DFT results

Formula; System; Functional; Remark; Result
amorphous gallium zinc oxide with an atomic Ga:Zn ratio of 1:5; "Zn atom (bonded to 4 O; 3.23 Å from the defect) at an O vacancy holding one H (charge -1; as H on metal; the missing O was bonded to 1 Ga and 2 Zn; nearest metals Ga at 1.5 Å, Zn at 1.5 Å, Zn at 1.9 Å, Zn at 3.1 Å and Zn at 3.2 Å)"; LAK on r2SCAN geometries; "such values missed their lab check; a learned potential made the glass; it may ionize in a larger cell; metals trap two of the electrons, and in HSE06 such forms are almost never as stable as charge +1; the sign means little, as η is near 1"; ⁶⁷Zn NMR quadrupolar coupling parameter C_Q -23.8 MHz
a-InGaZnO (In:Ga:Zn = 5:1:3); "Zn atom (bonded to 5 O; 3.93 Å from the defect) at an O vacancy holding one H (charge -1; as H on metal; the missing O was bonded to 3 In and 1 Zn; nearest metals In at 2.0 Å, In at 2.0 Å, Zn at 2.3 Å, In at 2.5 Å and In at 3.7 Å)"; DFT (r2SCAN); "such values missed their lab check; a learned potential made the glass; it may ionize in a larger cell; metals trap two of the electrons, and in HSE06 such forms are almost never as stable as charge +1"; "⁶⁷Zn NMR quadrupolar coupling parameter C_Q 16.5 MHz; EFG asymmetry parameter η 0.47"
a-InGaZnO (In:Ga:Zn = 3:1:2); "Zn atom (bonded to 4 O; 2.99 Å from the defect) at an O vacancy holding one H (charge +1; as H on metal; the missing O was bonded to 3 In and 1 Ga; nearest metals Ga at 1.9 Å, In at 2.2 Å, In at 2.3 Å, In at 2.7 Å and Zn at 3.0 Å)"; LAK on r2SCAN geometries; "such values missed their lab check; a learned potential made the glass"; ⁶⁷Zn NMR quadrupolar coupling parameter C_Q 30.8 MHz
amorphous gallium zinc oxide with an atomic Ga:Zn ratio of 1:1; "Zn atom (bonded to 4 O; 2.87 Å from the defect) at an O vacancy holding one H (charge -1; as H on metal; the missing O was bonded to 2 Ga and 1 Zn; nearest metals Ga at 1.9 Å, Zn at 2.1 Å, Ga at 2.6 Å, Zn at 3.0 Å and Zn at 3.1 Å)"; DFT (r2SCAN); "such values missed their lab check; a learned potential made the glass; metals trap two of the electrons"; "⁶⁷Zn NMR quadrupolar coupling parameter C_Q -17.8 MHz; EFG asymmetry parameter η 0.60"
amorphous In-Zn oxide (In:Zn = 1:2); "Zn atom (bonded to 4 O; to 5 O without the defect; 3.44 Å from the defect) at interstitial H (charge -1; as a hydroxyl; nearest metals Zn at 2.4 Å, Zn at 2.4 Å, In at 2.6 Å, In at 2.7 Å and Zn at 2.7 Å)"; DFT (r2SCAN); "such values missed their lab check; a learned potential made the glass; it may ionize in a larger cell; metals trap two of the electrons, and in HSE06 such forms are almost never as stable as charge +1; includes a lasting rearrangement of the glass"; "⁶⁷Zn NMR quadrupolar coupling parameter C_Q -16.5 MHz; EFG asymmetry parameter η 0.46"
amorphous gallium zinc oxide with an atomic Ga:Zn ratio of 5:1; Zn atom (bonded to 5 O at 1.94 to 2.43 Å), melt-quench model no. 5, without defects; r2SCAN with semicore states; "such values missed their lab check; a learned potential made the glass"; ⁶⁷Zn NMR quadrupolar coupling parameter C_Q 21.1 MHz
amorphous gallium zinc oxide with an atomic Ga:Zn ratio of 1:2; "Zn atom (bonded to 4 O; 3.44 Å from the defect) at an O vacancy holding two H (charge 0; as two H on metals; the missing O was bonded to 4 Zn; nearest metals Zn at 1.6 Å, Zn at 1.8 Å, Zn at 2.3 Å, Zn at 2.6 Å and Zn at 3.4 Å)"; LAK on r2SCAN geometries; "such values missed their lab check; a learned potential made the glass"; ⁶⁷Zn NMR quadrupolar coupling parameter C_Q 27.9 MHz
a-InGaZnO (In:Ga:Zn = 1:3:2); "Zn atom (bonded to 4 O; 3.38 Å from the defect) at interstitial H (charge +1; as a hydroxyl; nearest metals Ga at 2.3 Å, Ga at 2.4 Å, Zn at 2.5 Å, Zn at 2.9 Å and Ga at 3.1 Å)"; DFT (r2SCAN); "such values missed their lab check; a learned potential made the glass; includes a lasting rearrangement of the glass"; "⁶⁷Zn NMR quadrupolar coupling parameter C_Q -18.1 MHz; EFG asymmetry parameter η 0.76"
a-InGaZnO (In:Ga:Zn = 3:2:1); Zn atom (bonded to 5 O at 2.01 to 2.11 Å), melt-quench model no. 7, without defects; LAK on r2SCAN geometries; "such values missed their lab check; a learned potential made the glass"; ⁶⁷Zn NMR quadrupolar coupling parameter C_Q 19.1 MHz
amorphous indium zinc oxide with an atomic In:Zn ratio of 1:5; Zn atom (bonded to 4 O at 1.92 to 1.98 Å) (the higher in coupling of 2 such), melt-quench model no. 3, without defects; r2SCAN with semicore states; "such values missed their lab check; a learned potential made the glass"; ⁶⁷Zn NMR quadrupolar coupling parameter C_Q 13.1 MHz
a-InGaZnO (In:Ga:Zn = 4:1:1); "Zn atom (bonded to 4 O; to 5 O without the defect; 2.51 Å from the defect) at an O vacancy (charge +2; the missing O was bonded to 3 In and 2 Zn; nearest metals In at 2.3 Å, Zn at 2.5 Å, In at 2.5 Å, Zn at 2.5 Å and In at 2.6 Å)"; HSE06 on r2SCAN geometries; "such values missed their lab check; a learned potential made the glass; includes a lasting rearrangement of the glass"; ⁶⁷Zn NMR quadrupolar coupling parameter C_Q 19.6 MHz
amorphous In-Zn oxide (In:Zn = 1:1); "Zn atom (bonded to 4 O; to 5 O without the defect; 2.55 Å from the defect) at an O vacancy holding one H (charge +1; as H on metal; the missing O was bonded to 2 In and 2 Zn; nearest metals Zn at 1.9 Å, In at 2.1 Å, Zn at 2.6 Å, In at 3.0 Å and In at 3.6 Å)"; LAK on r2SCAN geometries; "such values missed their lab check; a learned potential made the glass"; ⁶⁷Zn NMR quadrupolar coupling parameter C_Q 20.6 MHz
a-InGaZnO (In:Ga:Zn = 1:1:4); "Zn atom (bonded to 4 O; 2.04 Å from the defect) at an O vacancy (charge +2; the missing O was bonded to 4 Zn; nearest metals Zn at 1.9 Å, Zn at 2.0 Å, Zn at 2.2 Å, Zn at 2.5 Å and Zn at 3.4 Å)"; DFT (r2SCAN); "such values missed their lab check; a learned potential made the glass; includes a lasting rearrangement of the glass"; "⁶⁷Zn NMR quadrupolar coupling parameter C_Q 29.3 MHz; EFG asymmetry parameter η 0.64"
a-InGaZnO (In:Ga:Zn = 1:4:1); "Zn atom (bonded to 5 O; 3.83 Å from the defect) at interstitial H (charge -1; as H on metal; nearest metals Ga at 1.6 Å, Zn at 1.8 Å, Ga at 2.8 Å, Ga at 2.9 Å and In at 3.1 Å)"; DFT (r2SCAN); "such values missed their lab check; a learned potential made the glass; usually not the lowest form at this charge; includes a lasting rearrangement of the glass"; "⁶⁷Zn NMR quadrupolar coupling parameter C_Q 18.7 MHz; EFG asymmetry parameter η 0.11"
amorphous Ga-Zn oxide (Ga:Zn = 2:1); "Zn atom (bonded to 4 O; 3.00 Å from the defect) at an O vacancy with one H 2.2 Å away (charge -1; as H on metal; the missing O was bonded to 2 Ga and 1 Zn; the metals nearest to the vacant site are Ga at 1.2 Å, Zn at 1.9 Å, Ga at 2.4 Å, Ga at 2.7 Å and Zn at 3.1 Å)"; LAK on r2SCAN geometries; "such values missed their lab check; a learned potential made the glass; metals trap two of the electrons"; ⁶⁷Zn NMR quadrupolar coupling parameter C_Q -17.1 MHz
amorphous In-Zn oxide (In:Zn = 2:1); "Zn atom (bonded to 5 O; to 4 O without the defect; 1.53 Å from the defect) at an O vacancy (charge +2; the missing O was bonded to 2 In and 1 Zn; nearest metals Zn at 1.5 Å, In at 2.1 Å, Zn at 2.7 Å, In at 2.9 Å and Zn at 3.1 Å)"; LAK on r2SCAN geometries; "such values missed their lab check; a learned potential made the glass"; ⁶⁷Zn NMR quadrupolar coupling parameter C_Q 23.4 MHz
amorphous In-Ga-Zn oxide (In:Ga:Zn = 2:1:3); "Zn atom (bonded to 4 O; 3.84 Å from the defect) at an O vacancy holding one H (charge -1; as H on metal; the missing O was bonded to 3 In and 1 Zn; nearest metals In at 2.0 Å, Zn at 2.4 Å, In at 2.4 Å, In at 2.5 Å and Zn at 2.9 Å)"; HSE06 on r2SCAN geometries; "such values missed their lab check; a learned potential made the glass; metals trap two of the electrons, and in HSE06 such forms are almost never as stable as charge +1; includes a lasting rearrangement of the glass"; ⁶⁷Zn NMR quadrupolar coupling parameter C_Q 45.7 MHz
a-InGaZnO (In:Ga:Zn = 2:1:2); Zn atom (bonded to 4 O at 1.96 to 2.10 Å), melt-quench model no. 5, without defects; LAK on r2SCAN geometries; "such values missed their lab check; a learned potential made the glass"; ⁶⁷Zn NMR quadrupolar coupling parameter C_Q -20.8 MHz
amorphous indium zinc oxide with an atomic In:Zn ratio of 1:3; "Zn atom (bonded to 4 O; 3.78 Å from the defect) at interstitial H (charge +1; as a hydroxyl; nearest metals Zn at 2.2 Å, Zn at 2.5 Å, In at 2.7 Å, In at 2.8 Å and Zn at 2.8 Å)"; HSE06 on r2SCAN geometries; "such values missed their lab check; a learned potential made the glass"; ⁶⁷Zn NMR quadrupolar coupling parameter C_Q 15.7 MHz
a-InGaZnO (In:Ga:Zn = 5:1:6); "Zn atom (bonded to 5 O; 3.98 Å from the defect) at an O vacancy holding two H (charge 0; as one H on metal and a hydroxyl; the missing O was bonded to 2 In and 1 Ga; nearest metals Ga at 1.9 Å, In at 2.3 Å, In at 2.5 Å, Zn at 3.2 Å and Zn at 3.8 Å)"; DFT (r2SCAN); "such values missed their lab check; a learned potential made the glass; it may ionize in a larger cell"; "⁶⁷Zn NMR quadrupolar coupling parameter C_Q -28.0 MHz; EFG asymmetry parameter η 0.63"
a-InGaZnO (In:Ga:Zn = 1:1:2); "Zn atom (bonded to 3 O and 1 H; to 4 O without the defect; 1.71 Å from the defect) at an O vacancy holding one H (charge -1; as H on metal; the missing O was bonded to 1 In and 3 Zn; nearest metals Zn at 1.7 Å, In at 1.8 Å, Zn at 2.2 Å, Zn at 2.5 Å and Zn at 3.5 Å)"; HSE06 on r2SCAN geometries; "such values missed their lab check; a learned potential made the glass; it may ionize in a larger cell; metals trap two of the electrons, and in HSE06 such forms are almost never as stable as charge +1"; ⁶⁷Zn NMR quadrupolar coupling parameter C_Q 31.2 MHz
InGaZnO₄ (amorphous); "Zn atom (bonded to 4 O; 3.90 Å from the defect) (the higher in coupling of 2 such) at an O vacancy holding one H (charge -1; as H on metal; the missing O was bonded to 2 In, 1 Ga and 1 Zn; nearest metals In at 1.8 Å, Zn at 1.9 Å, Ga at 2.3 Å, In at 2.6 Å and Zn at 3.0 Å)"; DFT (r2SCAN); "such values missed their lab check; a learned potential made the glass; it may ionize in a larger cell; metals trap two of the electrons, and in HSE06 such forms are almost never as stable as charge +1"; "⁶⁷Zn NMR quadrupolar coupling parameter C_Q 23.0 MHz; EFG asymmetry parameter η 0.71"